Relaxed structures from a DFT study of the reaction Zn-O + HF → Zn-F + H-O of one molecule with one Zn-O bond in amorphous ZnSnO3

They can include metastable forms, forms that only their symmetry keeps from distorting, and reference structures, such as a clean host or a free molecule. Many lattices were held, and may come from another functional. Learned potentials proposed many of the starting structures, and made any amorphous part.

A cell of the film with the gas or its products, at a minimum along the reaction's path (1 F, 1 H, 63 O, 21 Sn and 21 Zn atoms), relaxed in r2SCAN+rVV10:
107
Lattice="10.8357 0.1535 0.0463 0.1577 10.8303 0.1235 0.0515 0.1211 10.7823" pbc="T T T"
Zn 6.168 5.089 0.222
Sn 9.17 2.695 0.319
Sn 0.862 4.456 0.34
O 5.374 1.11 0.41
O 1.391 8.938 0.357
O 9.269 6.661 0.528
O 4.108 9.409 0.639
O 7.433 10.273 0.64
Sn 3.904 2.511 0.687
Zn 3.919 7.445 0.89
O 2.726 4.192 1.062
O 9.595 8.999 1.093
O 7.691 4.147 1.207
Zn 7.825 7.996 1.174
O 0.224 2.767 1.294
Zn 2.311 10.41 1.294
Sn 0.205 7.491 1.389
Sn 5.631 10.213 1.639
O 5.095 6.006 1.737
Sn 9.251 10.793 1.803
O 8.315 1.765 1.894
Zn 8.935 5.342 2.03
O 2.715 1.485 2.237
O 2.668 6.866 2.295
O 6.246 8.485 2.283
Zn 6.762 2.863 2.373
O 4.833 3.253 2.374
O 10.882 5.712 2.41
O 10.823 0.444 2.839
Sn 3.562 4.952 2.765
O 7.941 6.702 2.959
Sn 0.897 2.121 3.106
O 2.906 9.862 3.118
O 5.375 0.233 3.307
O 0.393 8.314 3.264
Sn 5.965 6.863 3.422
O 8.599 10.098 3.595
O 2.104 3.832 3.684
Sn 2.347 8.103 3.934
Sn 3.511 0.659 3.973
O 10.353 3.463 4.04
O 7.059 2.364 4.274
O 4.932 5.27 4.323
Zn 7.151 0.432 4.38
Sn 0.549 5.023 4.428
O 4.365 7.967 4.372
Sn 10.432 10.064 4.584
O 1.716 1.238 4.842
Zn 5.563 3.458 4.807
O 2.143 6.287 4.775
Zn 8.602 7.104 4.766
F 8.16 4.895 4.88
Zn 8.778 2.9 4.959
O 4.233 2.149 5.236
O 6.743 7.452 5.229
O 9.567 0.916 5.445
O 10.259 6.512 5.435
O 1.374 9.286 5.451
H 7.261 4.677 5.914
Sn 5.377 8.839 5.865
O 3.949 10.337 5.909
Zn 2.53 2.872 6.05
O 9.472 8.928 5.961
O 6.63 10.369 6.148
O 1.13 4.181 6.27
O 6.421 4.398 6.448
Zn 2.412 5.753 6.638
Zn 5.191 5.893 6.563
Zn 4.781 1.045 6.817
Sn 2.107 10.5 6.901
O 8.531 2.89 6.973
Sn 10.349 7.573 7.228
Zn 8.001 9.505 7.236
O 3.833 4.717 7.29
Sn 9.663 1.302 7.419
O 4.996 7.628 7.353
O 2.774 1.396 7.469
O 1.53 7.168 7.509
O 0.344 10.555 7.794
Zn 0.172 4.164 8.037
O 8.298 7.777 7.956
O 5.878 1.812 8.134
O 9.919 5.836 8.137
Sn 7.016 3.437 8.166
O 10.783 2.463 8.534
O 2.796 9.512 8.517
O 8.558 10.86 8.55
O 5.691 10.022 9.033
Zn 1.756 2.065 9.055
O 7.135 5.116 9.12
O 10.671 8.411 9.114
Zn 3.618 4.975 9.217
Zn 5.532 7.996 9.188
O 1.817 4.073 9.355
Sn 1.872 7.918 9.376
Sn 8.564 6.48 9.484
Sn 6.779 0.61 9.598
O 7.792 2.374 9.75
Zn 3.925 10.572 9.68
O 3.707 7.018 9.786
Zn 10.353 10.146 9.787
O 4.926 3.895 10.194
O 9.942 4.455 10.284
O 2.794 1.226 10.435
O 6.83 7.258 10.435
O 1.172 6.504 10.736
O 9.966 0.869 10.77

A cell of the film after the reaction (1 F, 1 H, 63 O, 21 Sn and 21 Zn atoms), relaxed in r2SCAN+rVV10:
107
Lattice="10.7481 0.1436 -0.1822 0.1465 10.5261 0.0499 -0.184 0.0464 11.1782" pbc="T T T"
O 6.636 7.474 -0.054
O 6.477 1.869 0.02
O 1.49 6.337 0.219
Sn 4.842 8.18 0.547
Zn 6.268 5.491 0.687
O 5.832 9.931 0.701
O 0.143 1.178 0.751
O 4.53 6.231 0.819
Zn 7.966 8.769 0.811
O 9.339 3.933 0.857
Sn 2.936 5.109 1.053
O 9.317 7.085 1.067
O 3.454 1.202 1.302
O 1.464 3.657 1.39
O 9.009 10.374 1.424
Zn 5.524 1.231 1.709
Sn 0.554 7.389 1.684
O 1.206 9.242 1.898
O 4.101 3.808 2.113
O 7.302 5.169 2.224
Sn 10.509 0.41 2.393
O 7.094 8.101 2.498
O 4.205 8.393 2.451
Zn 2.98 10.065 2.55
Sn 2.635 2.512 2.649
Sn 8.467 3.485 2.59
O 2.171 6.403 2.58
O 6.79 2.423 3.042
Sn 8.455 6.651 3.022
O 1.517 1.009 3.28
O 9.704 2.082 3.335
O 10.484 7.061 3.321
O 4.818 0.249 3.426
Sn 5.827 9.005 3.737
Zn 5.255 3.643 3.793
O 9.234 4.869 3.876
Sn 3.201 7.269 4.081
O 10.398 9.859 4.074
F 3.888 5.34 4.154
O 3.626 2.498 4.415
O 2.747 9.211 4.468
H 6.038 5.792 4.738
Zn 7.064 1.465 4.761
O 1.181 3.739 4.849
O 6.473 4.914 4.806
O 8.3 7.584 4.796
Sn 0.228 5.471 4.856
O 5.079 7.546 4.9
O 7.043 10.009 5.001
Zn 3.499 0.591 5.108
Zn 0.128 2.032 5.15
O 1.821 6.569 5.384
Sn 9.001 9.456 5.406
Zn 1.232 9.528 5.596
O 8.754 1.013 5.837
Zn 2.931 3.8 5.766
O 5.907 2.483 5.911
O 1.525 0.89 6.026
O 10.119 5.906 6.474
Zn 8.383 6.756 6.537
O 10.601 8.882 6.519
O 4.316 4.911 6.666
Sn 6.317 4.241 6.758
Zn 4.681 6.864 6.826
O 4.607 10.541 6.795
Zn 6.488 9.895 7.066
O 10.525 2.665 7.174
O 6.669 6.251 7.232
Zn 1.62 7.062 7.242
O 3.272 8.092 7.178
O 8.128 8.815 7.183
O 8.134 3.701 7.461
Zn 4.886 1.81 7.558
O 3.046 2.74 7.586
Sn 8.699 1.75 7.722
Zn 9.991 4.486 7.739
Sn 1.439 1.56 7.958
O 1.945 5.239 8.128
O 6.839 0.98 8.193
Sn 3.794 9.512 8.436
Sn 9.729 8.706 8.501
O 9.806 0.23 8.555
O 5.544 3.51 8.572
Sn 3.74 4.561 8.677
O 1.944 10.245 8.66
O 5.757 8.952 8.8
O 0.741 7.622 8.858
O 4.657 6.361 9.004
O 8.625 7.083 9.119
Sn 6.575 6.934 9.192
O 4.232 0.809 9.402
Zn 0.96 5.874 9.612
O 10.248 4.759 9.685
O 8.878 2.266 9.836
O 1.306 2.234 9.865
Sn 6.08 0.279 10.037
Zn 6.996 3.26 10.005
Zn 1.483 8.98 10.203
O 7.923 9.754 10.187
O 7.102 5.153 10.257
O 3.341 8.763 10.372
Sn 9.346 0.367 10.636
O 3.311 4.016 10.568
O 10.427 9.085 10.566
Zn 3.136 1.983 10.669
Zn 8.907 5.775 10.782
Sn -0.096 3.058 11.095

A cell of the film with the gas or its products, at a minimum along the reaction's path (1 F, 1 H, 63 O, 21 Sn and 21 Zn atoms), relaxed in r2SCAN+rVV10:
107
Lattice="10.8357 0.1535 0.0463 0.1577 10.8303 0.1235 0.0515 0.1211 10.7823" pbc="T T T"
Zn 6.137 4.931 0.21
Sn 0.857 4.412 0.322
O 5.154 0.946 0.366
Sn 9.09 2.757 0.35
O 1.363 8.869 0.422
O 4.252 9.16 0.546
Sn 3.853 2.476 0.738
O 9.004 6.672 0.737
O 7.373 10.386 0.688
Zn 3.869 7.249 0.784
Zn 7.855 8.265 0.872
O 2.724 4.213 1.05
O 9.647 9.097 1.078
O 7.665 4.137 1.2
O 0.18 2.799 1.336
Zn 1.96 10.512 1.408
Sn 0.125 7.473 1.498
Sn 5.583 10.043 1.701
O 5.11 5.93 1.761
Sn 9.237 10.878 1.848
O 8.325 1.84 1.993
Zn 8.822 5.363 2.225
O 6.518 8.323 2.242
O 2.72 1.596 2.327
O 2.637 6.798 2.296
O 4.844 3.228 2.379
Zn 6.798 3.008 2.537
O 10.786 5.768 2.494
O 0.084 0.302 2.737
Sn 3.584 4.907 2.784
O 2.975 9.922 3.015
Sn 0.891 2.194 3.166
O 0.415 8.373 3.295
Sn 6.037 6.727 3.426
O 5.55 10.937 3.484
O 8.656 10.184 3.645
O 2.043 3.926 3.664
O 7.603 5.487 3.695
Sn 2.406 8.15 3.86
Sn 3.534 0.724 4.015
O 10.289 3.521 4.058
O 4.421 7.997 4.177
O 7.075 2.372 4.388
Sn 0.515 5.082 4.426
O 4.808 5.262 4.419
Zn 7.135 0.42 4.453
Sn 10.48 10.089 4.603
O 1.757 1.343 4.856
O 1.961 6.467 4.87
Zn 8.832 2.786 4.998
Zn 5.67 3.543 5.047
O 6.813 7.582 5.084
O 4.326 2.147 5.321
O 9.945 6.282 5.404
O 1.48 9.404 5.38
O 9.734 0.981 5.469
Zn 7.995 6.104 5.694
Sn 5.413 8.866 5.692
O 3.966 10.33 5.911
Zn 2.641 2.899 6.16
O 1.182 4.209 6.242
O 9.676 9.149 6.165
O 6.701 10.302 6.217
O 6.646 4.669 6.465
Zn 5.107 5.843 6.56
Zn 2.371 5.848 6.682
Zn 4.834 0.919 6.949
O 8.616 2.896 6.976
Sn 10.36 7.481 7.001
Sn 2.147 10.411 6.992
O 4.856 7.643 7.131
O 3.746 4.677 7.266
Zn 7.992 9.22 7.346
O 8.323 7.273 7.429
O 1.501 7.387 7.428
Sn 9.652 1.205 7.463
O 2.762 1.335 7.548
Zn 0.228 4.025 7.943
O 0.423 10.546 7.99
O 5.945 1.97 8.069
Sn 7.123 3.587 8.131
O 10.288 5.848 8.206
O 10.682 2.429 8.608
O 2.828 9.417 8.65
O 8.481 10.798 8.551
Zn 4.633 8.271 8.918
O 5.459 10.256 8.859
Zn 1.629 1.918 9.11
O 10.387 8.309 9.113
Zn 3.548 4.887 9.21
O 7.326 5.2 9.275
O 1.792 3.948 9.376
Sn 1.587 7.909 9.412
Sn 8.898 6.49 9.476
Sn 6.676 0.679 9.566
O 7.757 2.407 9.747
O 3.309 6.881 9.699
H 6.86 7.89 9.657
O 7.764 8.273 9.691
Zn 10.09 10.087 9.836
Zn 3.821 10.646 9.911
O 4.869 3.823 10.186
F 5.71 7.064 10.214
O 9.903 4.523 10.328
O 2.561 1.179 10.611
O 0.876 6.481 10.75
O 9.898 0.911 10.787

A cell of the film after the reaction (1 F, 1 H, 63 O, 21 Sn and 21 Zn atoms), relaxed in r2SCAN+rVV10:
107
Lattice="10.8357 0.1535 0.0463 0.1577 10.8303 0.1235 0.0515 0.1211 10.7823" pbc="T T T"
Zn 6.182 4.84 0.191
O 1.286 9.063 0.225
O 4.433 9.071 0.322
O 5.176 0.967 0.387
Sn 9.134 2.703 0.388
Sn 0.807 4.475 0.379
O 8.622 6.532 0.542
Sn 3.808 2.45 0.703
O 7.36 10.355 0.69
Zn 3.846 7.2 0.759
Zn 7.74 8.162 0.941
O 2.684 4.223 1.118
O 7.619 4.03 1.22
O 9.618 8.892 1.164
O 0.205 2.765 1.33
Zn 1.927 10.594 1.411
Sn 0.385 7.553 1.528
Sn 5.524 10.045 1.676
Sn 9.184 10.743 1.796
O 4.877 5.974 1.932
O 8.365 1.752 2.006
Zn 8.755 5.405 2.115
O 2.376 7.174 2.099
O 2.676 1.576 2.301
O 6.401 8.34 2.321
O 4.833 3.109 2.369
O 10.756 5.775 2.401
Zn 6.787 2.889 2.542
O 0.098 0.257 2.697
Sn 3.632 4.691 2.873
O 3.12 9.912 2.91
Sn 0.848 2.148 3.154
O 5.413 0.202 3.283
O 0.389 8.403 3.369
Sn 5.915 6.739 3.526
O 7.583 5.616 3.615
O 2.007 3.845 3.696
O 8.647 10.179 3.653
Sn 2.397 8.209 3.867
Sn 3.577 0.739 3.981
O 10.277 3.509 4.048
Zn 7.097 0.426 4.384
O 7.048 2.391 4.416
Sn 0.497 5.073 4.39
O 4.331 7.966 4.384
O 4.779 5.181 4.451
Sn 10.479 10.1 4.584
O 2.03 6.388 4.698
O 1.758 1.283 4.831
Zn 8.834 2.725 4.968
Zn 5.673 3.591 5.171
O 6.73 7.57 5.181
O 4.293 2.183 5.303
O 9.957 6.297 5.374
O 1.507 9.416 5.369
O 9.771 0.963 5.49
Zn 8.024 6.117 5.569
Sn 5.357 8.844 5.881
O 3.976 10.37 5.903
Zn 2.542 2.836 6.06
O 9.743 9.107 6.125
O 6.666 10.341 6.145
O 1.226 4.237 6.247
O 6.758 4.725 6.433
Zn 2.593 5.8 6.485
O 8.679 2.873 6.931
Sn 2.14 10.474 6.947
Zn 4.829 0.984 6.962
Sn 10.372 7.44 7.02
Zn 8.051 9.332 7.074
Zn 5.487 5.97 7.208
O 3.953 4.828 7.338
O 1.514 7.174 7.364
O 8.288 7.399 7.43
Sn 9.643 1.191 7.507
O 2.749 1.388 7.524
O 5.109 7.788 7.519
O 5.957 2.072 8.045
Zn 0.275 4.081 7.986
O 0.422 10.56 7.973
Sn 7.231 3.584 8.067
O 10.057 5.765 8.135
O 2.768 9.4 8.524
O 8.403 10.795 8.503
O 10.704 2.442 8.599
O 5.436 10.441 8.807
O 10.427 8.304 9.016
Zn 1.652 1.978 9.104
O 7.155 5.246 9.121
Zn 3.54 4.905 9.238
Sn 1.694 7.824 9.291
Zn 5.493 8.438 9.302
O 1.777 3.987 9.428
Sn 8.703 6.582 9.357
H 8.073 9.18 9.395
Sn 6.654 0.775 9.576
O 7.825 2.427 9.723
O 3.345 6.82 9.743
O 7.535 8.424 9.699
Zn 3.717 10.531 9.804
Zn 10.562 10.083 9.888
O 4.83 3.807 10.228
O 9.889 4.477 10.362
F 5.83 6.875 10.536
O 2.583 1.145 10.562
O 0.785 6.536 10.683
O 9.906 0.828 10.79

A cell of the film after the gas was taken out (63 O, 21 Sn and 21 Zn atoms), relaxed in r2SCAN+rVV10:
105
Lattice="10.8357 0.1535 0.0463 0.1577 10.8303 0.1235 0.0515 0.1211 10.7823" pbc="T T T"
Zn 6.079 4.909 0.234
Sn 9.108 2.741 0.336
Sn 0.841 4.428 0.305
O 5.212 0.955 0.371
O 1.437 8.888 0.428
O 4.401 9.107 0.451
O 9.092 6.71 0.645
O 7.4 10.317 0.637
Sn 3.847 2.438 0.711
Zn 3.814 7.3 0.856
Zn 7.794 8.213 0.922
O 2.695 4.173 1.04
O 7.663 4.136 1.146
O 9.63 9.081 1.053
O 0.177 2.808 1.337
Sn 0.148 7.497 1.435
Zn 1.945 10.558 1.405
O 5.115 5.985 1.692
Sn 5.612 10.059 1.682
Sn 9.246 10.857 1.824
O 8.29 1.812 1.947
Zn 8.823 5.399 2.112
O 2.689 1.576 2.294
O 4.835 3.23 2.328
O 2.658 6.8 2.341
O 6.534 8.403 2.413
Zn 6.783 3.018 2.498
O 10.762 5.812 2.502
O 0.086 0.311 2.727
Sn 3.573 4.888 2.728
O 3.035 9.896 2.966
Sn 0.878 2.217 3.155
O 5.394 0.216 3.28
O 0.431 8.394 3.258
Sn 5.96 6.76 3.466
O 7.583 5.563 3.56
O 8.66 10.198 3.633
O 2.02 3.939 3.67
Sn 2.401 8.164 3.879
Sn 3.541 0.712 3.975
O 10.283 3.541 4.076
O 4.766 5.261 4.319
O 4.399 8.019 4.309
Zn 7.101 0.463 4.353
O 7.041 2.427 4.361
Sn 0.491 5.12 4.454
Sn 10.482 10.068 4.593
O 1.747 1.319 4.827
Zn 8.82 2.737 4.947
O 1.925 6.495 4.887
Zn 5.609 3.619 5.03
O 4.283 2.191 5.26
O 6.716 7.409 5.266
O 1.492 9.403 5.38
O 9.727 0.957 5.463
Zn 8.052 5.953 5.46
O 9.923 6.293 5.514
Sn 5.405 8.839 5.847
O 3.983 10.362 5.9
Zn 2.539 2.864 6.049
O 9.689 9.075 6.126
O 6.684 10.352 6.112
O 1.193 4.234 6.269
O 6.723 4.678 6.381
Zn 2.528 5.812 6.599
Zn 4.811 1.006 6.874
O 8.645 2.904 6.922
Zn 5.428 5.985 6.954
Sn 2.154 10.464 6.959
Sn 10.287 7.491 7.198
Zn 8.051 9.479 7.198
O 3.946 4.802 7.301
O 4.962 7.757 7.416
Sn 9.699 1.276 7.46
O 2.779 1.39 7.498
O 1.452 7.103 7.543
O 8.246 7.676 7.806
O 0.426 10.6 7.931
O 5.953 1.955 8.028
Sn 7.135 3.54 8.046
Zn 0.198 4.178 7.99
O 9.846 5.781 8.187
O 10.738 2.505 8.581
O 2.794 9.452 8.573
O 8.529 10.859 8.56
O 5.555 10.256 8.867
Zn 1.701 2.012 9.064
O 10.558 8.37 9.142
Zn 3.592 4.934 9.216
O 7.024 5.158 9.153
O 1.795 4.045 9.335
Zn 5.362 8.222 9.271
Sn 1.776 7.889 9.396
Sn 8.496 6.522 9.496
Sn 6.701 0.707 9.567
O 7.787 2.425 9.705
O 3.588 6.936 9.758
Zn 10.249 10.133 9.804
Zn 3.837 10.558 9.82
O 4.838 3.784 10.189
O 9.895 4.513 10.34
O 6.835 7.484 10.273
O 2.615 1.154 10.537
O 9.94 0.913 10.782
O 1.054 6.492 10.773

A cell of the film after the reaction (1 F, 1 H, 63 O, 21 Sn and 21 Zn atoms), relaxed in r2SCAN+rVV10:
107
Lattice="10.8357 0.1535 0.0463 0.1577 10.8303 0.1235 0.0515 0.1211 10.7823" pbc="T T T"
Zn 6.263 5.172 0.234
O 5.181 0.952 0.275
Sn 9.094 2.777 0.294
Sn 0.823 4.48 0.304
O 1.452 8.818 0.436
O 4.491 9.064 0.477
Sn 3.885 2.484 0.564
O 9.131 6.731 0.649
O 7.4 10.323 0.603
O 2.7 4.166 0.941
Zn 3.798 7.322 0.893
Zn 7.788 8.196 0.933
O 9.627 9.111 1.014
O 7.735 4.183 1.146
O 0.176 2.82 1.259
Sn 0.141 7.516 1.422
Zn 1.908 10.465 1.456
O 5.136 6.042 1.729
Sn 5.646 10.082 1.682
Sn 9.245 10.89 1.784
O 8.262 1.829 1.887
Zn 8.868 5.414 2.139
O 2.748 1.632 2.246
O 4.846 3.217 2.286
O 2.658 6.764 2.347
Zn 6.782 3.065 2.456
O 10.801 5.802 2.457
O 6.584 8.438 2.455
O 0.087 0.318 2.671
Sn 3.623 4.855 2.671
O 3.041 9.887 2.979
Sn 0.919 2.234 3.058
O 0.441 8.4 3.238
O 5.409 0.264 3.25
O 7.602 5.605 3.545
Sn 5.963 6.779 3.485
O 2.031 3.963 3.59
O 8.678 10.244 3.606
Sn 3.547 0.74 3.929
Sn 2.423 8.137 3.866
O 10.308 3.541 4.016
Zn 7.105 0.5 4.338
O 7.081 2.454 4.33
O 4.775 5.246 4.305
O 4.42 8.029 4.316
Sn 0.524 5.12 4.412
Sn 10.492 10.099 4.551
O 1.724 1.317 4.715
Zn 8.862 2.747 4.945
O 1.931 6.496 4.9
Zn 5.61 3.594 5.003
O 4.242 2.215 5.25
O 6.677 7.336 5.335
O 1.485 9.382 5.337
Zn 8.085 5.913 5.445
O 9.944 6.318 5.442
O 9.781 0.968 5.481
Sn 5.419 8.871 5.862
O 4.001 10.369 5.871
Zn 2.417 2.767 5.994
O 9.734 9.118 6.118
O 6.754 10.322 6.051
O 1.206 4.23 6.22
O 6.753 4.638 6.33
Zn 2.538 5.795 6.622
Zn 5.468 6.033 6.781
Zn 4.63 1.131 6.939
O 8.724 2.932 6.937
Sn 2.175 10.304 6.941
Sn 10.319 7.506 7.137
Zn 8.069 9.481 7.174
O 4.016 4.89 7.331
O 2.644 1.28 7.387
O 4.973 7.776 7.419
Sn 9.736 1.279 7.475
O 1.492 7.196 7.484
O 8.283 7.703 7.812
Zn 0.153 4.142 7.896
O 5.982 1.94 7.966
Sn 7.147 3.55 8.016
O 0.494 10.63 8.043
O 9.895 5.797 8.098
O 8.556 10.855 8.543
O 10.847 2.506 8.578
O 2.823 9.411 8.589
O 5.584 10.215 8.861
Zn 1.498 1.356 9.142
H 2.249 3.682 9.088
O 7.176 5.175 9.081
O 10.549 8.328 9.13
O 1.726 4.517 9.188
Zn 3.917 5.105 9.245
F 3.298 2.663 9.327
Zn 5.413 8.182 9.272
Sn 1.78 7.86 9.394
Sn 6.704 0.706 9.52
Sn 8.614 6.529 9.47
O 7.8 2.418 9.658
O 3.632 7.005 9.788
Zn 10.164 10.073 9.811
Zn 3.887 10.478 9.876
O 5.065 4.009 10.331
O 9.91 4.535 10.267
O 6.852 7.365 10.315
O 2.488 0.828 10.655
O 9.927 0.933 10.727
O 1.048 6.514 10.773

A cell of the film with the gas or its products, at a minimum along the reaction's path (1 F, 1 H, 63 O, 21 Sn and 21 Zn atoms), relaxed in r2SCAN+rVV10:
107
Lattice="10.8357 0.1535 0.0463 0.1577 10.8303 0.1235 0.0515 0.1211 10.7823" pbc="T T T"
O 9.653 4.495 0.162
O 1.392 9.03 0.2
O 5.371 1.05 0.342
O 8.996 6.847 0.442
Sn 0.842 4.553 0.473
Sn 3.9 2.495 0.637
F 7.061 4.176 0.633
O 4.066 9.435 0.61
O 7.498 10.272 0.691
Zn 3.817 7.518 0.931
O 2.752 4.272 1.089
O 0.46 2.655 1.172
O 9.781 9.098 1.188
Zn 2.339 10.456 1.235
Zn 7.962 8.201 1.301
Sn 0.388 7.573 1.514
Sn 5.639 10.119 1.597
O 8.394 1.982 1.65
O 4.874 6.051 1.801
Sn 9.244 10.919 1.871
Zn 8.87 5.419 1.958
O 6.183 8.305 2.132
O 2.78 1.53 2.216
O 2.359 7.19 2.16
O 4.886 3.205 2.291
Zn 6.896 3.032 2.371
O 10.911 5.743 2.383
Sn 3.637 4.785 2.842
O 10.775 0.531 2.916
O 8.325 7.129 2.95
Sn 0.955 2.138 3.081
O 7.376 4.785 3.116
O 2.789 9.96 3.112
Sn 6.316 6.53 3.284
O 0.318 8.352 3.441
O 5.525 10.936 3.392
O 8.617 10.173 3.632
O 2.08 3.831 3.708
Sn 3.549 0.695 3.946
O 10.326 3.457 3.948
Sn 2.33 8.187 3.958
O 7.194 2.203 4.26
O 4.283 7.936 4.258
Zn 7.034 0.326 4.384
Sn 0.475 5.014 4.417
O 4.9 5.224 4.358
Sn 10.474 10.098 4.637
O 2.037 6.312 4.679
Zn 8.69 7.502 4.741
O 1.783 1.281 4.844
Zn 5.826 3.474 4.784
Zn 8.915 2.643 4.911
O 6.728 7.338 5.118
O 4.366 2.167 5.157
O 10.012 6.27 5.518
O 9.747 0.845 5.637
O 1.379 9.328 5.563
Sn 5.334 8.719 5.704
O 3.992 10.349 5.859
O 9.507 8.872 5.964
Zn 2.736 2.992 6.098
O 6.619 10.203 6.114
O 1.111 4.141 6.247
O 6.547 4.38 6.357
Zn 5.278 5.777 6.423
Zn 2.488 5.783 6.463
Zn 4.839 1.003 6.732
O 8.799 2.904 6.879
Sn 2.185 10.594 6.888
O 3.784 4.613 7.146
Sn 10.287 7.396 7.234
O 4.881 7.507 7.188
Zn 7.997 9.466 7.241
O 2.877 1.472 7.489
O 1.464 6.939 7.522
Sn 9.71 1.283 7.614
Sn 7.127 3.317 7.859
O 8.235 7.689 7.859
O 0.52 0.155 8.009
O 5.986 1.711 8.022
Zn 0.234 4.222 7.977
O 9.877 5.784 8.375
O 2.892 9.429 8.405
O 8.579 10.782 8.546
O 10.551 2.64 8.919
O 10.725 8.555 8.858
Zn 1.661 2.006 9.045
Zn 3.43 4.894 9.039
Zn 5.278 8.02 9.011
O 7.313 4.815 9.119
O 5.707 9.996 9.056
Sn 1.841 7.893 9.285
O 1.677 4.081 9.417
Sn 8.347 6.537 9.473
Sn 6.801 0.599 9.592
O 7.911 2.31 9.586
Zn 3.916 10.58 9.626
O 3.613 6.962 9.785
O 4.749 3.882 10.049
H 7.301 4.374 10.04
Zn 10.519 9.98 10.029
O 6.481 7.065 10.172
O 2.78 1.213 10.401
O 0.973 6.581 10.668
O 10.081 0.754 10.819
Sn 9.546 2.67 10.795
Zn 5.552 5.478 10.831

A cell of the film after the gas was taken out (63 O, 21 Sn and 21 Zn atoms), relaxed in r2SCAN+rVV10:
105
Lattice="10.8357 0.1535 0.0463 0.1577 10.8303 0.1235 0.0515 0.1211 10.7823" pbc="T T T"
O 1.346 9.045 0.145
Zn 5.948 5.165 0.221
O 5.337 1.034 0.358
Sn 0.876 4.555 0.437
O 9.22 6.915 0.421
Sn 3.868 2.469 0.626
O 4.081 9.381 0.599
O 7.466 10.288 0.689
Zn 3.714 7.448 0.841
O 2.75 4.235 1.101
O 0.426 2.685 1.181
Zn 7.903 8.129 1.164
O 9.715 9.121 1.222
Zn 2.328 10.406 1.218
Sn 0.327 7.576 1.445
Sn 5.619 10.109 1.612
O 8.379 2.018 1.651
Zn 8.954 5.416 1.81
O 4.753 6.1 1.79
O 7.075 4.852 1.877
Sn 9.193 10.931 1.871
O 2.272 7.286 2.11
O 2.738 1.528 2.224
O 4.864 3.122 2.3
O 0.097 5.56 2.298
O 6.292 8.376 2.256
Zn 6.844 2.976 2.361
Sn 3.673 4.718 2.842
O 10.733 0.547 2.927
O 8.267 6.841 3.001
Sn 0.929 2.135 3.088
O 2.809 9.961 3.097
Sn 6.244 6.545 3.179
O 5.37 0.152 3.269
O 0.256 8.342 3.433
O 8.566 10.213 3.647
O 2.093 3.807 3.716
Sn 3.54 0.706 3.946
Sn 2.286 8.194 3.927
O 10.306 3.473 3.971
O 7.21 2.34 4.231
O 5.067 5.149 4.275
O 4.233 7.909 4.303
Zn 7.025 0.419 4.401
Sn 0.499 5.02 4.4
O 2.082 6.286 4.63
Sn 10.425 10.098 4.633
Zn 8.651 7.489 4.723
O 1.771 1.269 4.861
Zn 8.927 2.676 5.021
Zn 5.79 3.423 4.997
O 6.688 7.327 5.062
O 4.353 2.149 5.205
O 10.022 6.275 5.485
O 1.343 9.338 5.541
O 9.695 0.856 5.651
Sn 5.336 8.736 5.692
O 3.99 10.355 5.848
O 9.453 8.862 5.948
O 6.621 10.241 6.115
Zn 2.752 2.999 6.155
O 1.15 4.152 6.243
O 6.594 4.404 6.443
Zn 2.532 5.799 6.445
Zn 5.402 5.85 6.518
Zn 4.876 0.966 6.793
Sn 2.164 10.626 6.844
O 8.706 2.902 6.972
O 3.847 4.68 7.169
Sn 10.27 7.393 7.21
O 5.024 7.578 7.258
Zn 7.966 9.453 7.283
O 2.89 1.471 7.498
O 1.458 6.95 7.464
Sn 9.674 1.297 7.634
O 8.252 7.677 7.903
O 0.505 0.184 7.978
Zn 0.307 4.224 7.988
O 5.99 1.791 8.063
Sn 7.106 3.458 8.082
O 9.895 5.749 8.328
O 2.866 9.454 8.356
O 8.564 10.791 8.584
O 10.727 8.561 8.823
O 10.559 2.649 8.928
Zn 1.655 1.963 9.04
O 5.711 10.019 9.03
Zn 3.55 4.938 9.107
Zn 5.433 7.991 9.115
Sn 1.849 7.906 9.222
O 7.139 4.983 9.293
O 1.759 4.058 9.41
Sn 8.426 6.476 9.51
Sn 6.774 0.629 9.605
Zn 3.906 10.53 9.611
O 7.879 2.348 9.688
O 3.646 6.992 9.708
Zn 10.474 9.975 10.014
O 4.832 3.888 10.153
O 2.762 1.168 10.407
O 6.685 7.252 10.412
O 1.063 6.572 10.627
O 10.062 0.752 10.826
Sn 9.564 2.673 10.796
O 9.714 4.627 10.85
